DFT results

Formula & Space group & Method & Result \\
\hline
RbK(OH)Cl & P2₁/m & r2SCAN meta-GGA & rubidium 4p occupation number per atom 6.0; occupied Rb 4p band center relative to the valence band maximum -9.11 eV; potassium 3p occupation number per atom 6.0; occupied K 3p band center relative to the valence band maximum -11.85 eV; oxygen 2p occupation number per atom 5.2; occupied O 2p band center relative to the valence band maximum -0.92 eV \\
Ag₃MnBr₈ & C2/m & r²SCAN+U+rVV10 & silver 4d occupation number per atom 9.6; centroid of the occupied Ag 4d PDOS (EF = 0) -3.57 eV; manganese 3d occupation number per atom 5.2; centroid of the occupied Mn 3d PDOS (EF = 0) -3.56 eV; bromine 4p occupation number per atom 5.4; centroid of the occupied Br 4p PDOS (EF = 0) -2.49 eV \\
Tl₃NpI₈ & C222 & r²SCAN+U & thallium 6s occupation number per atom 1.9; centroid of the occupied Tl 6s PDOS (EF = 0) -4.31 eV; thallium 6p occupation number per atom 1.1; neptunium 6d occupation number per atom 2.3; neptunium 5f occupation number per atom 3.9; centroid of the occupied Np 5f PDOS (EF = 0) -1.98 eV \\
Sr11Al4Sn3 & Fm-3m & r2SCAN meta-GGA & aluminum 3p occupation number per atom 2.9; centroid of the occupied Al 3p PDOS (EF = 0) -1.87 eV; tin 5s occupation number per atom 1.7; centroid of the occupied Sn 5s PDOS (EF = 0) -6.78 eV; tin 5p occupation number per atom 4.4; centroid of the occupied Sn 5p PDOS (EF = 0) -1.28 eV \\
MnRh₂Te₄ & Fd3̄m & r²SCAN+rVV10 & tellurium 5p occupation number per atom 4.3; occupied Te 5p band center relative to the valence band maximum -3.16 eV \\
C₁₂H₁₂Br₂N₈ & C2/c & r²SCAN+rVV10 & carbon 2p occupation number per atom 2.8; occupied C 2p band center relative to the valence band maximum -5.16 eV; hydrogen 1s occupation number per atom 0.7; occupied H 1s band center relative to the valence band maximum -5.76 eV; nitrogen 2p occupation number per atom 3.2; occupied N 2p band center relative to the valence band maximum -4.63 eV \\
AgAsSe & P2₁ & r2SCAN meta-GGA & silver 4d occupation number per atom 9.8; centroid of the occupied Ag 4d PDOS (EF = 0) -4.09 eV; arsenic 4s occupation number per atom 1.8; centroid of the occupied As 4s PDOS (EF = 0) -10.63 eV; arsenic 4p occupation number per atom 3.1; selenium 4p occupation number per atom 4.6 \\
C12H24B2F8GdNa5O21 & R32 & r²SCAN+rVV10 & gadolinium 5d occupation number per atom 1.2; occupied Gd 5d band center relative to the valence band maximum -3.59 eV; gadolinium 4f occupation number per atom 7.1; occupied Gd 4f band center relative to the valence band maximum -1.91 eV; hydrogen 1s occupation number per atom 0.5; occupied H 1s band center relative to the valence band maximum -5.61 eV \\
Zr₄TaFe₅ & P4/mmm & r2SCAN meta-GGA & zirconium 4d occupation number per atom 3.2; centroid of the occupied Zr 4d PDOS (EF = 0) -2.20 eV; tantalum 5d occupation number per atom 4.0; centroid of the occupied Ta 5d PDOS (EF = 0) -2.68 eV; iron 3d occupation number per atom 6.9; centroid of the occupied Fe 3d PDOS (EF = 0) -1.73 eV \\
Y₆ZnTe₂ & Pnma & r²SCAN+rVV10 & yttrium 4d occupation number per atom 2.2; centroid of the occupied Y 4d PDOS (EF = 0) -1.50 eV; zinc 3d occupation number per atom 9.9; centroid of the occupied Zn 3d PDOS (EF = 0) -7.00 eV; tellurium 5s occupation number per atom 1.6; centroid of the occupied Te 5s PDOS (EF = 0) -12.45 eV \\
Rb₃PaNp₃S₈ & R3̄m & r²SCAN+rVV10 & rubidium 4p occupation number per atom 6.0; occupied Rb 4p band center relative to the valence band maximum -12.18 eV; protactinium 6d occupation number per atom 2.4; protactinium 5f occupation number per atom 1.8; occupied Pa 5f band center relative to the valence band maximum -1.25 eV; neptunium 6d occupation number per atom 1.9 \\
Sc₆MnSn₂ & P6̄2m & r2SCAN meta-GGA & scandium 3d occupation number per atom 1.8; centroid of the occupied Sc 3d PDOS (EF = 0) -1.18 eV; manganese 3d occupation number per atom 5.6; centroid of the occupied Mn 3d PDOS (EF = 0) -2.68 eV; tin 5s occupation number per atom 1.4; centroid of the occupied Sn 5s PDOS (EF = 0) -7.54 eV \\
SrIr₂Zn₂B & P4/mmm & r2SCAN meta-GGA & iridium 5d occupation number per atom 8.2; centroid of the occupied Ir 5d PDOS (EF = 0) -3.29 eV; zinc 3d occupation number per atom 10; centroid of the occupied Zn 3d PDOS (EF = 0) -7.30 eV; boron 2p occupation number per atom 2.7; centroid of the occupied B 2p PDOS (EF = 0) -4.47 eV \\
C4H10Co2Cs2O12P4 & P21/c & r²SCAN+rVV10 & carbon 2p occupation number per atom 3.2; occupied C 2p band center relative to the valence band maximum -5.60 eV; phosphorus 3p occupation number per atom 1.2; occupied P 3p band center relative to the valence band maximum -6.53 eV; oxygen 2p occupation number per atom 5.1; occupied O 2p band center relative to the valence band maximum -4.49 eV \\
Sr₂Cu₃SnGe₄ & P4̄m2 & r2SCAN meta-GGA & copper 3d occupation number per atom 9.7; centroid of the occupied Cu 3d PDOS (EF = 0) -3.34 eV; tin 5s occupation number per atom 1.3; centroid of the occupied Sn 5s PDOS (EF = 0) -8.39 eV; tin 5p occupation number per atom 2.7; centroid of the occupied Sn 5p PDOS (EF = 0) -4.47 eV \\
K4Pa3NbO12 & Im-3m & r2SCAN meta-GGA & niobium 4d occupation number per atom 2.5; occupied Nb 4d band center relative to the valence band maximum -2.85 eV; oxygen 2p occupation number per atom 4.7; occupied O 2p band center relative to the valence band maximum -1.78 eV \\
SrCrTi(PO₄)₃ & R3c & r²SCAN+U & oxygen 2p occupation number per atom 5.0; occupied O 2p band center relative to the valence band maximum -3.48 eV \\
Ag3NpS4 & P2/c & r2SCAN meta-GGA & silver 4d occupation number per atom 9.8; centroid of the occupied Ag 4d PDOS (EF = 0) -3.59 eV; neptunium 6d occupation number per atom 2.3; neptunium 5f occupation number per atom 4.0; centroid of the occupied Np 5f PDOS (EF = 0) -1.05 eV; sulfur 3p occupation number per atom 4.7 \\
SrAl₂Te₄ & Cccm & r²SCAN+rVV10 & aluminum 3p occupation number per atom 1.8; tellurium 5s occupation number per atom 1.7; occupied Te 5s band center relative to the valence band maximum -10.41 eV; tellurium 5p occupation number per atom 4.6; occupied Te 5p band center relative to the valence band maximum -1.85 eV \\
In₂(TeO₃)₃ & Pnma & r2SCAN meta-GGA & tellurium 5p occupation number per atom 1.9; occupied Te 5p band center relative to the valence band maximum -4.36 eV; oxygen 2p occupation number per atom 5.0; occupied O 2p band center relative to the valence band maximum -2.90 eV \\
Na₂CeYF₈ & I4̄m2 & r²SCAN+U & cerium 5d occupation number per atom 0.9; occupied Ce 5d band center relative to the valence band maximum -6.46 eV; cerium 4f occupation number per atom 1.2; occupied Ce 4f band center relative to the valence band maximum -0.39 eV; yttrium 4d occupation number per atom 0.9; occupied Y 4d band center relative to the valence band maximum -6.48 eV \\
SrPb2Br6 & R-3m & r²SCAN+rVV10 & lead 6s occupation number per atom 2.0; occupied Pb 6s band center relative to the valence band maximum -6.35 eV; lead 6p occupation number per atom 1.3; bromine 4p occupation number per atom 5.5; occupied Br 4p band center relative to the valence band maximum -1.55 eV \\
(C₄N₄S₄Cl₂)(PF₆) & C2/c & r²SCAN+rVV10 & carbon 2p occupation number per atom 2.1; occupied C 2p band center relative to the valence band maximum -6.37 eV; phosphorus 3p occupation number per atom 0.8; occupied P 3p band center relative to the valence band maximum -8.46 eV; nitrogen 2p occupation number per atom 3.2; occupied N 2p band center relative to the valence band maximum -4.69 eV \\
Ba₃AgAl & P2₁/m & r2SCAN meta-GGA & barium 5p occupation number per atom 6.0; centroid of the occupied Ba 5p PDOS (EF = 0) -14.44 eV; silver 4d occupation number per atom 9.9; centroid of the occupied Ag 4d PDOS (EF = 0) -4.77 eV; aluminum 3p occupation number per atom 2.9; centroid of the occupied Al 3p PDOS (EF = 0) -1.46 eV \\
Cu2Au2Ga & C2/c & r2SCAN meta-GGA & copper 3d occupation number per atom 9.8; centroid of the occupied Cu 3d PDOS (EF = 0) -2.90 eV; gold 5d occupation number per atom 9.7; centroid of the occupied Au 5d PDOS (EF = 0) -5.15 eV; gallium 4s occupation number per atom 1.4; centroid of the occupied Ga 4s PDOS (EF = 0) -7.06 eV \\
ScCo2As2 & P4/nmm & r2SCAN meta-GGA & scandium 3d occupation number per atom 1.9; centroid of the occupied Sc 3d PDOS (EF = 0) -2.29 eV; cobalt 3d occupation number per atom 8.0; centroid of the occupied Co 3d PDOS (EF = 0) -1.96 eV; arsenic 4s occupation number per atom 1.6; centroid of the occupied As 4s PDOS (EF = 0) -12.33 eV \\
La2IrCu & P4/mmm & r2SCAN meta-GGA & copper 3d occupation number per atom 9.7; centroid of the occupied Cu 3d PDOS (EF = 0) -3.03 eV \\
LaLuNi₂Si₄ & Amm2 & r2SCAN meta-GGA & lanthanum 5d occupation number per atom 2.5; centroid of the occupied La 5d PDOS (EF = 0) -2.96 eV; lanthanum 4f occupation number per atom 0.2; centroid of the occupied La 4f PDOS (EF = 0) -1.99 eV; lutetium 5d occupation number per atom 2.3; centroid of the occupied Lu 5d PDOS (EF = 0) -3.15 eV \\
C8H12Cl6N4O2Re & P21/c & r²SCAN+rVV10 & nitrogen 2p occupation number per atom 3.1; occupied N 2p band center relative to the valence band maximum -5.64 eV; hydrogen 1s occupation number per atom 0.5; occupied H 1s band center relative to the valence band maximum -7.32 eV; chlorine 3p occupation number per atom 5.5; occupied Cl 3p band center relative to the valence band maximum -2.63 eV \\
K₂HAt & Pnma & r²SCAN+rVV10 & potassium 3p occupation number per atom 6.0; occupied K 3p band center relative to the valence band maximum -13.23 eV; hydrogen 1s occupation number per atom 1.6; occupied H 1s band center relative to the valence band maximum -0.19 eV; astatine 6p occupation number per atom 5.7; occupied At 6p band center relative to the valence band maximum -1.55 eV \\
KLiZnH₄ & P6₃ & r2SCAN meta-GGA & potassium 3p occupation number per atom 6.0; occupied K 3p band center relative to the valence band maximum -12.36 eV; zinc 3d occupation number per atom 10; occupied Zn 3d band center relative to the valence band maximum -4.89 eV; hydrogen 1s occupation number per atom 1.6; occupied H 1s band center relative to the valence band maximum -1.50 eV \\
nickel(II) stannate & R3c & r²SCAN+U & oxygen 2p occupation number per atom 5.1; occupied O 2p band center relative to the valence band maximum -2.91 eV \\